Calculated properties

Within r2SCAN+rVV10, ordered MoS₀.₅Se₁.₅ (P3m1, trigonal) is found to have a calculated maximum bandgap in the neighbourhood of the Fermi energy of 0.609 eV and a calculated energy separation between the highest filled and lowest empty states of 0.609 eV.